DFT results

Task: estimate the DFT-r2SCAN result for an O atom (bonded to 4 Zn; 1.65 Å from the defect) at interstitial H (charge +1; as a hydroxyl; nearest metals Zn at 2.3 Å, Zn at 2.4 Å, Zn at 2.4 Å, Zn at 2.6 Å and Zn at 2.6 Å) in amorphous indium zinc oxide with an atomic In:Zn ratio of 1:3 (remark: such values missed their lab check; a learned potential made the glass).
Answer: ¹⁷O C_Q 1.58 MHz and quadrupole asymmetry parameter η 0.73

Q: What does HSE06 ΔSCF on r2SCAN+rVV10 geometries give for an O atom (in OH; bonded to H, and to Si of the surface; accepting an H bond from O, donating an H bond to O) of reacted H2O (split into OH (on Si) and H (on O)) on dehydrated amorphous SiO$_2$ with strained, exposed Si sites and 1.4 free OH/nm² (coverage 0.69 per nm²) (remark: not checked against measurements; one small patch, and a learned potential made the glass; the surface is metastable, as it has a lower form; other products may be lower)?
A: The O 1s binding energy shift relative to O bonded to 2 H in gas-phase H$_2$O is -1.04 eV.

Q: What does rev-vdW-DF2 give for one aluminum atom incorporated on the silicon sublattice of NiSi at 4.9 Å below the Ni/Si-terminated (111) face (axes b < a < c)?
A: The height h of Al above the top atoms of the bare surface is -4.87 Å, the displacement Δr of Al from its nominal lattice site is 0.09 Å, the shortest Al–Ni distance is 2.38 Å, the shortest Al–Si distance is 2.69 Å, the partial charge on Al from Bader analysis is 1.77 e and the largest host-lattice atomic displacement u$_{max}$ is 0.15 Å.

Task: estimate the r2SCAN with HSE06 band edges result for As at an interstitial site in HZO (space group P2$_1$) (an ordered alloy, in the growth that favours it most, with chemical potentials relative to the elements of 0 eV for As) (remark: a lower state may be missing; not checked against measurements).
Answer: ΔE$_f$(q = +3) with the Fermi energy at the VBM -2.08 eV, ΔE$_f$(q = +2) with the Fermi energy at the VBM 1.19 eV, ΔE$_f$(q = +1) with the Fermi energy at the VBM 3.81 eV, ΔE$_f$(q = 0) with the Fermi energy at the VBM 7.55 eV, ΔE$_f$(q = -1) with the Fermi energy at the VBM 10.80 eV and ΔE$_f$(q = -2) with the Fermi energy at the VBM 14.83 eV

Task: estimate the DFT-HSE06 result for oxygen vacancy in amorphous In–Ga–Zn–O (In:Ga:Zn = 1:1:4) (156-atom sample no. 6, Fermi level at the conduction band minimum, against ½O2) (remark: a learned potential made the glass; not checked against measurements).
Answer: formation energy of the most favorable site in the +2 charge state 2.13 eV and formation energy of the most favorable site in the 0 charge state 2.77 eV

Q: What does r2SCAN+rVV10 give for a free-standing (100) film of 6 cation layers cut from monoclinic (P21/c) ZrO2 (with 1 × (O replaced by 2 F) on each face per 28 Å² cell) (remark: not checked against measurements)?
A: The tensile (+) or compressive (−) surface stress along the cell's 5.23 Å axis is 0.64 N/m, the surface stress perpendicular to the 5.23 Å cell edge (tensile positive) is 0.55 N/m and the magnitude of the shear component of the surface stress along the 5.23 Å axis is 0.22 N/m.

Q: What does PBE0-D3(BJ)//ωB97X-D3(BJ) give for dissociative electron capture by gaseous IrO$_2$Cl to give IrO$_2$⁻ and atomic chlorine (remark: not checked against measurements)?
A: The E$_{th}$ (thermochemical, 0 K) is 0.03 eV.

Task: estimate the optB88-vdW//rev-vdW-DF2 result for the reaction Rh(acac)* → Rh* + acac* on Al/Rh-terminated RhAl(110) (acac: acetylacetonate) (remark: this method puts whole depositions too far uphill).
Answer: reaction energy with each species adsorbed separately 0.30 eV

Task: estimate the RPBE//r2SCAN+rVV10 result for the etch step (*N)3Si(NH2) + HF(g) + NH3(g) → (*N)3SiF + NH3(g) + NH3(g) (HF replacing NH2, with NH3 as the proton's relay) on β-Si$_3$N$_4$(10$\bar{1}$0) slab capped with 4.5 NH$_2$/nm² and 4.5 NH/nm² (1.32 nm² cell) (remark: not checked against measurements).
Answer: simultaneous adsorption energy of both reactant molecules (below zero when bound) -0.69 eV, reaction energy from separated reactants to separated products -1.04 eV, energy of reaction for the most favourable site examined, with reactants and products at infinite separation -1.19 eV, ΔE$_{rxn}$ from isolated reactants to adsorbed products (before desorption) -1.10 eV and energy to remove the two co-adsorbed product molecules to the gas phase 0.07 eV

Task: estimate the PBEsol + dilute-defect thermodynamics with r2SCAN vibrations result for a Si vacancy in rhodium silicide (space group Pnma) (remark: the same calculation in r2SCAN missed its lab check on diffusion in compounds).
Answer: log₁₀ of the thermal-equilibrium defect concentration per lattice site at 400 °C at exact stoichiometry -16.0, base-10 logarithm of the equilibrium number of defects per lattice site at 400 °C in off-stoichiometric material with 0.2 at.% excess rhodium -7.0 and base-10 logarithm of the equilibrium number of defects per lattice site at 400 °C in off-stoichiometric material with 0.2 at.% excess silicon -25.0

Q: What does r2SCAN with spin–orbit coupling give for delta-tungsten carbide (r2SCAN structure)?
A: The Fermi velocity averaged over the Fermi surface is 5.17 ×10⁵ m/s.

Task: estimate the optB88-vdW//rev-vdW-DF2 result for Al(CH$_3$CH(CH$_2$)CH$_3$)F$_2$ on the Al-terminated γ-TiAl(110) surface (remark: the same calculation in rev-vdW-DF2 missed its lab check).
Answer: adsorption energy, with more negative values meaning stronger binding -2.10 eV and E$_f$ (vs. Al(s), CH$_4$(g), HF(g), H$_2$(g)) -2.52 eV

Task: estimate the PBE0-D3(BJ)/SMD//B3LYP-D4 result for the H$_3$PO$_4$-assisted Si-N hydrolysis step in aqueous etching of SiCN (modeled by the Si(NH$_2$)$_3$-NHSi(CH$_3$)$_3$ cluster) (3 further explicit waters, etchant at 1 mol/L, associative path) (remark: this method missed its lab check; the change with temperature is unreliable; the vibrations don't confirm a saddle; probably overstates the barrier, as another protonated group would leave first; ωB97M-V's Si-N barriers are far below those from measured etch rates).
Answer: log10 of the pseudo-first-order Eyring rate constant per bond in s⁻¹ at 80 °C and 1 mol/L etchant -0.4 and log10 of the pseudo-first-order Eyring rate constant per bond in s⁻¹ at 160 °C and 1 mol/L etchant 2.2

Q: What does DFT-r2SCAN give for an O atom (bonded to 2 In and 1 Ga; 2.73 Å from the defect) at interstitial H (charge -1; as H on metal; nearest metals In at 1.8 Å, In at 2.0 Å, Ga at 2.8 Å, Zn at 3.3 Å and Zn at 3.4 Å) in amorphous InGaZnO_x (In/Ga/Zn molar ratio 4/2/3) (remark: not checked against measurements; a learned potential made the glass; usually not the lowest form at this charge; includes a lasting rearrangement of the glass; without the cell's charged background, about 0.2 eV higher per unit of positive charge; with the core hole its sign may differ)?
A: The initial-state O 1s core-level shift (CLS) from the mean O binding energy in the defect-free film is 0.27 eV and the initial-state chemical shift of the O 1s XPS binding energy from the same atom's defect-free value is 0.22 eV.

Q: What does HISS give for a substitutional fluorine impurity (F_O) in amorphous In-Ga-Zn-O of composition In:Ga:Zn = 2:3:1 (at an O site originally bonded to Ga at 1.94 Å, Ga at 2.06 Å, In at 2.23 Å, In at 2.37 Å) (remark: a learned potential made the glass; not checked against measurements; one site in one model)?
A: The O vacancy filling energy relative to ½F$_2$ (q = 0 empty, q = +1 filled, E$_F$ at the CBM, negative if exothermic) is -4.92 eV and the O vacancy filling energy relative to ½F$_2$ (q = +2 empty, q = +1 filled, E$_F$ at the CBM, negative if exothermic) is -5.49 eV.

Q: What does transition-state theory on r2SCAN+rVV10 give for the reaction Si-O + H2O → Si-OH + H-O of one molecule with one Si-O bond in amorphous Si$_{30}$B$_8$O$_{72}$ (borosilicate glass, 4 B : 15 Si) (at one 1.62 Å bond picked as typical, with the attacked Si bonded to 4 O, and the leaving O to 2 Si at an angle of 136° to the bond) (remark: not checked against measurements; the glass is a bond-switching model; the highest of 2 saddles; rough, as the saddle's unstable mode wasn't resolved; no tunnelling or back reaction)?
A: The decadic logarithm of the kinetic prefactor in s⁻¹ with the zero-point vibrational term at 25 °C is 12.6, the intrinsic rate constant at 400 °C with the molecule in place at the bond (log10 of the value in s⁻¹) is 2.5, the log10 per-bond rate (s⁻¹, equilibrated with 1 bar of gas, 400 °C) is -5.0, the decadic logarithm of the kinetic prefactor in s⁻¹ with the zero-point vibrational term at 400 °C is 12.4, the intrinsic rate constant at 900 °C with the molecule in place at the bond (log10 of the value in s⁻¹) is 6.6 and the log10 per-bond rate (s⁻¹, equilibrated with 1 bar of gas, 900 °C) is -0.6.

Q: What does PBE0-D3(BJ)//ωB97X-D3(BJ) give for the reactant complex of the gas-phase protolysis MoO2Cl2 + CH3CH(CH3)OH → MoO2(CH3CH(CH3)O)Cl + HCl (singlet) (remark: not checked against measurements)?
A: The enthalpy relative to the separated reactants at 298 K is -44.9 kJ mol⁻¹.

Q: What does DFT-PBEsol give for C at an interstitial site in ferroelectric orthorhombic hafnium oxide (in the lowest form on its migration path) (remark: a rival form or path lies close; not checked against measurements)?
A: The lowest eigenvalue of the elastic dipole tensor in charge state +4, with the Fermi level at the VBM (positive for lattice expansion) is 7.0 eV, the middle eigenvalue of the elastic dipole tensor, charge state +4, E$_F$ at the valence band maximum (positive for lattice expansion) is 19.5 eV and the maximum eigenvalue of the elastic dipole tensor P$_{ij}$ for q = +4 and E$_F$ = E$_{VBM}$ (positive = expansive) is 24.5 eV.

Task: estimate the transition-state theory on HSE06-D3(BJ)//r2SCAN+rVV10 result for the reaction O-H* + MoO2Br2 → O-MoOBr2(OH)* on a-Al$_2$O$_3$ with an OH site density of 7.2 sites/nm² (1.11 nm² cell, gas at 10 Pa) (remark: r2SCAN+rVV10 missed its lab check on sticking probabilities; includes a surface proton's move; one patch of a glass that a learned potential made; the slab has a lower form; with estimated vibrations).
Answer: lg(k/s⁻¹) for the reaction starting from the adsorbed state, 250 °C 3.0

Task: estimate the DFT-r2SCAN result for AlN (space group P63mc) (wurtzite structure, under a constant hydrostatic tension of 2 GPa, in tension along [2-1-10], other stresses relaxed, stress and strain counted from the hydrostatic state).
Answer: minimum phonon frequency over q-points commensurate with a small supercell at a tensile strain of 17.5% (excluding acoustic modes at Γ, imaginary given as negative) 5.05 THz

Task: estimate the B2GP-PLYP-D3(BJ)//ωB97X-D3(BJ) result for the gas-phase dissociative ionization e⁻ + SiH3(OPh) → SiH3⁺ + OPh + 2 e⁻ (remark: not checked against measurements; spin-contaminated).
Answer: E$_{th}$ (thermochemical, 0 K) 12.13 eV

Task: estimate the PBEsol (partly with r2SCAN force constants) + T-matrix and Boltzmann transport result for vanadium on the In site in indium phosphide (neutral, 2 unpaired electrons, 1e20 defects/cm³) (remark: the same calculation in r2SCAN missed its lab check; leaves out scattering by the defect's spin or reorientation).
Answer: mean phonon scattering rate at 0.5 THz due solely to defect-induced IFC changes 0.021 ns⁻¹, mean phonon scattering rate at 1 THz due solely to defect-induced IFC changes 0.68 ns⁻¹, mean phonon scattering rate at 1.5 THz due solely to defect-induced IFC changes 8.7 ns⁻¹, mean phonon scattering rate at 2 THz due solely to defect-induced IFC changes 37 ns⁻¹ and mean phonon scattering rate at 3 THz due solely to defect-induced IFC changes 1.9 ns⁻¹

Task: estimate the a collision-limit estimate on PBE0-D3(BJ) result for the gas-phase reaction Ta(OH) → Ta + OH (remark: not checked against measurements; spin-orbit coupling is treated only roughly).
Answer: log10 of the upper-bound first-order rate constant (s⁻¹) in the high-pressure limit at 200 °C -33.9, log10 of the upper-bound first-order rate constant (s⁻¹) in the high-pressure limit at 300 °C -25.2 and log10 of the upper-bound first-order rate constant (s⁻¹) in the high-pressure limit at 400 °C -19.1

Q: What does r2SCAN+rVV10 give for one O2 molecule on free-standing monolayer h-BN with a six-atom hole (one ring) whose 6 rim atoms each carry one H (dissociated and chemisorbed) (remark: bonds of the sheet break open; the molecule pulls one of the sheet's atoms from its place; one such state, which may not be the lowest)?
A: The largest atomic shift in the 2D host lattice is 1.63 Å and the net magnetic moment is 0.00 μB.